Computed values

crystal & case & theory & remark & in-plane strain ε_∥ applied via the basal lattice parameter (> 0 for tension) [%] & in-plane strain ε_c imposed through lattice constant c (tensile > 0) [%] \\
\hline
rutile TiO2 with 2 Al for Ti and 1 O vacancy in 8 formula units & lowest arrangement found, (101) film clamped to the lattice of RuO2, space group P1 & r2SCAN+rVV10 & not checked against measurements; the film keeps a shear from its dopants' order & -1.49 & 5.16 \\
rutile TiO2 with 2 Y for Ti and 1 O vacancy in 8 formula units & lowest arrangement found, (101) film clamped to the lattice of IrO2, space group P1 & DFT-PBEsol & not checked against measurements; the rutile cell is partly reconstructed; the film keeps a shear from its dopants' order & -5.80 & 1.10 \\
rutile TiO2 with 2 Y for Ti and 1 O vacancy in 8 formula units & lowest arrangement found, (110) film clamped to the lattice of SnO2, space group Imm2 & DFT (LDA) & not checked against measurements; for one orientation of the dopants; the film keeps a shear from its dopants' order & 0.61 & 2.96 \\
TiO2 in the rutile structure with Sc on 2 of the Ti sites and 1 O site left vacant in 8 formula units & lowest arrangement found, (101) film clamped to the lattice of SnO2, space group P1 & r2SCAN+rVV10 & not checked against measurements; the film keeps a shear from its dopants' order & 2.37 & 4.79 \\